{"formula": "AgSr₂Br₅", "sg": "C2/c", "xc": "r²SCAN", "average Sr-site bond length (8 nearest neighbors) [angstrom]": 3.220}